{"compound": "monoclinic HfO2 (-111) surface after fluorination (18.3 × 10¹⁴ F atoms/cm²)", "system": "surface Hf atom (bonded to 3 O and 5 F, and to N of the adsorbate; 1.6 Å below the adsorbate-free surface's top heavy atom) beside intact adsorbed Zr(NMe2)4, coverage = 0.76/nm2", "method": "r²SCAN ΔSCF on r²SCAN+rVV10 geometries", "remark": "its lab check passed, but had no case like this; the surface is metastable, as it has a lower form; a bond of the surface opens; less sure, as electrons probably drifted into a level that the hole pulls down; less sure for a transition metal in a compound", "core-level Hf 4f7/2 binding-energy shift (relative to the substrate's own line) [eV]": 1.15, "final-state (screening) part of the Hf 4f7/2 shift (relative to the substrate's own line) [eV]": -0.05}
{"compound": "β-Si3N4(0001) with 6.0 NH2 and 6.0 NH per nm²", "system": "N atom (in NH; bonded to H, and to N of the surface; accepting an H bond from N) of reacted atomic N (turned into NH (with H from the slab, on N)), coverage 0.67 per nm²", "method": "r²SCAN on r²SCAN+rVV10 geometries", "remark": "other products may be lower", "Bader charge of N (ground state) [e]": -0.55, "local spin moment of N (ground state) [μB]": 0.45}
{"compound": "a Si vacancy near the interface of Si4O5N2 on Si(001)", "system": "2.1 Å into the Si from interface 1, at a site bonded to 4 Si", "method": "HSE06", "remark": "one site in one model; this method missed its lab check", "isotropic Si-29 hyperfine coupling of the atom with the most spin (charge state -1) [MHz]": -475.2}
{"compound": "H-covered Si(001)-2×1, strained by −1.5% in its plane", "system": "neutral N atom on Si's site, 2.29 nm² cell", "method": "RPBE//r²SCAN+rVV10", "remark": "r2SCAN+rVV10 missed its lab check; includes a rearrangement of the surface", "segregation energy from the ninth atomic layer to the top atomic layer (negative if favourable) [eV]": -0.77, "segregation energy from the ninth atomic layer to the third atomic layer (between the dimer rows) (negative if favourable) [eV]": 0.24, "segregation energy from the ninth atomic layer to the third atomic layer (under a dimer row) (negative if favourable) [eV]": -0.50, "segregation energy from the ninth atomic layer to the fourth atomic layer (between the dimer rows) (negative if favourable) [eV]": 0.14, "segregation energy from the ninth atomic layer to the fourth atomic layer (under a dimer row) (negative if favourable) [eV]": -0.30, "segregation energy from the ninth atomic layer to the sixth atomic layer (negative if favourable) [eV]": 0.02}
{"compound": "CH3F(ads) → CH3(ads) + F(ads) on Al-terminated NiAl(100)", "method": "r²SCAN+rVV10//rev-vdW-DF2", "remark": "the same calculation in rev-vdW-DF2 missed its lab check; a structure isn't fully relaxed; the program warned about an electronic state", "activation barrier from the adsorbed reactant [eV]": 0.26, "energy of the transition state relative to the gas-phase reactant [eV]": -0.26}
{"compound": "MoP", "space_group": "P-6m2, hexagonal", "system": "unsupported nanowire of diameter 1.66 nm with its axis along [10-10], made, 84 atoms per unit cell, composition Mo42P42, T = 300 K, transport along the wire axis", "method": "PBEsol on rescaled r²SCAN geometries", "remark": "not checked against measurements; functionals differ widely on its moments", "ballistic conductance (Fermi level shifted by -0.2 eV) [G₀]": 6.98, "ballistic conductance (Fermi level shifted by -0.1 eV) [G₀]": 6.36, "ballistic conductance (Fermi level shifted by +0.1 eV) [G₀]": 5.47, "ballistic conductance (Fermi level shifted by +0.2 eV) [G₀]": 4.79}
{"compound": "the reaction SiH2I2* → SiH2I* + I* on Si-terminated NbSi2(10-12) precovered with 3.9 N(CH3)2 per nm²", "system": "1.53 nm² cell", "method": "harmonic transition-state theory on RPBE//rev-vdW-DF2", "remark": "an adsorbed state may be short-lived; it may split as it lands; the layer rearranges into a higher form than its reference, and a lower one may exist; only an estimate, as no saddle converged; the reactant is unbound in this method, so this means little", "log10 of the forward rate constant in s⁻¹ (200 °C)": -9.9, "log10 of the forward rate constant in s⁻¹ (300 °C)": -6.0, "log10 of the forward rate constant in s⁻¹ (400 °C)": -3.3}
{"compound": "wet-etch step in which HF2⁻, with NH4⁺ present, breaks the Si-Si bond of SiHF-Si on an edge of a ten-atom silicon cluster terminated by H (cluster model of the (100) Si face), in aqueous solution", "system": "explicit solvation by 3 extra waters, 1 molar etchant in preassociated form, associative channel", "method": "B3LYP-D4/C-PCM", "remark": "this method missed its lab check", "Gibbs energy rise at 25 °C (between the two points that set ωB97M-V's barrier) [kJ/mol]": 84.9}
{"compound": "amorphous In-Ga-Zn oxide (In:Ga:Zn = 3:1:2)", "system": "In atom (bonded to 6 O; to 5 O without the defect; 2.93 Å from the defect) at an O vacancy (charge +2; the missing O was bonded to 2 In, 1 Ga and 1 Zn; nearest metals In at 1.9 Å, Ga at 2.0 Å, In at 2.6 Å, In at 2.9 Å and Zn at 3.2 Å)", "method": "LAK on r²SCAN geometries", "remark": "such values missed their lab check, which had only other elements; a learned potential made the glass; includes a lasting rearrangement of the glass", "quadrupole coupling C_Q of ¹¹⁵In [MHz]": 202}
{"compound": "α-Al2O3", "space_group": "R-3c", "system": "Ca on Al's site next to F on O's site, charge +2, spin 1, about C1 symmetry, nucleus: Ca with 1 F at 2.10 Å and 5 O at 2.14 to 2.28 Å, part of the defect, 4.06 Å from the atom with the most spin", "method": "r²SCAN on HSE06 geometries", "remark": "the isotropic part lacks core polarization", "isotropic ⁴³Ca hyperfine coupling a [MHz]": -11.0, "axial ⁴³Ca hyperfine coupling b (A∥ = a + 2b) [MHz]": 1.75}
{"compound": "4H-SiC", "space_group": "P63mc", "system": "P on C's site next to P on Si's site, on the hexagonal site of C and the quasi-cubic site of Si, net spin 1 μB at charge +1 and 0 μB at charge 0", "method": "r2SCAN", "remark": "one charge is never the lowest (negative U); such values missed their lab check", "emission width at 0 K (hole capture at charge 0) [eV]": 0.51}
{"compound": "luzonite AlGa3As4", "system": "vanadium-on-Ga substitution, atomically ordered alloy", "method": "DD-RSH-CAM", "remark": "this method missed its lab check on levels", "emission width at 300 K (hole capture at charge -1) [eV]": 0.25}
{"compound": "diffusion of the pair of substitutional Ru and a vacancy on Al sites along the Σ3 (112)[1-10] symmetric tilt grain boundary in L12 Al3Sc", "method": "PBEsol", "remark": "not checked against measurements", "segregation energy from the same defect in bulk Al3Sc (negative if bound) [eV]": -0.28}
{"compound": "Cl_O in amorphous In-Ga-Zn-O (In:Ga:Zn = 5:1:6)", "system": "site-averaged", "method": "HSE06 + transition-state theory with r²SCAN prefactors", "remark": "a learned potential made the glass; not checked against measurements; a lower hop is often missed; one hop doesn't show how mobile it is", "log10 of the lowest-barrier hop's rate per second (charge +1, Cl moves to another place, at 100 °C)": -6.9, "log10 of the lowest-barrier hop's rate per second (charge +1, Cl moves to another place, at 250 °C)": -1.2, "log10 of the lowest-barrier hop's rate per second (charge +1, Cl moves to another place, at 400 °C)": 2.0}
{"compound": "AlN(10-10) with all outermost Al and N atoms singly capped by F and H respectively", "system": "etch step *AlF + *N + HF(g) + H2O(g) → *AlF-F + *N-H + H2O(g), where F is shared with Al (HF splitting its H-F bond over AlF and N, with H2O as the proton's relay), in-plane cell area of 0.93 nm²", "method": "transition-state theory on HSE06-D3(BJ)//r²SCAN+rVV10", "remark": "not checked against measurements; the products lie above the transition state", "log10 of the rate constant of crossing the barrier in s⁻¹ (from the adsorbed state, 25 °C)": -29.5, "log10 of the rate constant of crossing the barrier in s⁻¹ (from the adsorbed state, 250 °C)": -12.4, "log10 of the rate constant of crossing the barrier in s⁻¹ (from the adsorbed state, 600 °C)": -3.3}
{"compound": "fluorinated (-111) facet of m-ZrO2 carrying 18.0 F per square nanometre", "system": "reaction Zr* + 4 F* + 4 SiBr4(g) → Zr vacancy + ZrBr4(g) + 4 SiFBr3(g) at a top Zr atom (originally bonded to 6 F; already out on the surface, 6.4 Å from its lattice site), after surface restructuring, in a cell of 1.33 nm²", "method": "ωB97M-V//r²SCAN+rVV10", "remark": "r2SCAN+rVV10 missed its lab check on which materials etch; the surface has many rebuilt forms, and lower ones may exist; the surface is metastable, as it has a lower form", "overall reaction energy per atom removed [eV]": 1.24}
{"compound": "CH3O adsorbed on an Ir(111) slab already carrying 2.5 Me-amd per nm²", "system": "1.61 nm² cell, Me-amd: N,N'-dimethylacetamidinate", "method": "rev-vdW-DF2", "remark": "this method missed its lab check on clean surfaces; the clean surface's cell may differ in width", "change in adsorption energy from the clean surface (positive if weaker) [eV]": -0.04}
{"compound": "CH2OH adsorbed on Ru(10-15) precovered with 1.2 dmbd per nm²", "system": "1.69 nm² cell, dmbd: 2,3-dimethylbutadiene", "method": "rev-vdW-DF2", "remark": "this method missed its lab check on clean surfaces; the clean surface's cell may differ in width", "change in adsorption energy from the clean surface (positive if weaker) [eV]": 0.01}
{"compound": "Mo", "space_group": "Im-3m", "system": "ordered alloy with Be on 1 of 16 Mo sites, neutral Mo15Be cell of symmetry Pm-3m, in tension along [100], other stresses relaxed", "method": "r2SCAN", "transverse strain (along [010], at 1% tensile strain) [%]": -0.3, "transverse strain (along [010], at 2.5% tensile strain) [%]": -0.7, "transverse strain (along [010], at 5% tensile strain) [%]": -1.3, "transverse strain (along [010], at 7.5% tensile strain) [%]": -2.0, "transverse strain (along [010], at 10% tensile strain) [%]": -2.7, "transverse strain (along [010], at 12.5% tensile strain) [%]": -3.5}
{"compound": "initially clean Si(100)-p(2×2) (asymmetric dimers) with 3.4 HF/nm² added", "system": "recoil ejection of H from the surface, H recoil perpendicular to and away from the surface, site 0.08 Å below the outermost atom, 1 H–Si surface bond, cell area 1.18 nm², 0 K", "method": "PBEsol on r²SCAN geometries", "remark": "the same calculation in r2SCAN missed its lab check on differences between elements' cohesive energies", "frozen-atom removal energy (to take neutral H far away with every atom frozen) [eV]": 3.50}
{"compound": "ZB InP", "system": "N in an interstitial position, under the most favourable growth conditions for the dopant, Δμ_N = -1.03 eV relative to the elemental phase", "method": "r²SCAN+rVV10 with HSE06 band edges", "remark": "a lower state may be missing; the defect may not keep this charge in a larger cell; not checked against measurements", "formation energy with Fermi level at valence band top (charge +3) [eV]": 3.34}
{"compound": "cluster of 3 Sn atoms on a single layer of 1T-HfS2", "system": "most stable structure located, not reacted with the substrate", "method": "PBEsol", "remark": "the same calculation in r2SCAN+rVV10 missed its lab check", "binding energy per atom against isolated adatoms (positive if bound) [eV]": 0.02, "energy to detach one atom as an isolated adatom [eV]": 0.30}
{"compound": "Si–N scission reaction between F⁻ and a water-solvated silicon nitride cluster (Si(NH2)3-NH2)", "system": "no further explicit waters, etchant at 1 mol/L, associative path", "method": "r²SCAN-D4/SMD//B3LYP-D4", "remark": "this method missed its lab check; with so few waters the separated reactants lie too high, so the etchant seems too reactive", "Gibbs energy of the reactant complex relative to the separated reactants (25 °C) [kJ/mol]": 2.8, "Gibbs energy of the first transition state relative to the separated reactants (Si-F forms, 25 °C) [kJ/mol]": 27.6, "Gibbs energy of the intermediate relative to the separated reactants (adduct, 25 °C) [kJ/mol]": 2.5, "Gibbs energy of the second transition state relative to the separated reactants (Si-N breaks, 25 °C) [kJ/mol]": 97.5, "Gibbs energy of the product complex relative to the separated reactants (25 °C) [kJ/mol]": 38.5}
{"compound": "gaseous SnMe3(tBu)", "system": "name: (tert-butyl)trimethyltin", "method": "G0W0@ωB97X-D3(BJ)//ωB97X-D3(BJ)", "remark": "not checked against measurements", "binding energy of occupied level 14 (counted from the highest, with levels of like energy grouped) [eV]": 22.2, "binding energy of occupied level 15 (counted from the highest, with levels of like energy grouped) [eV]": 25.1}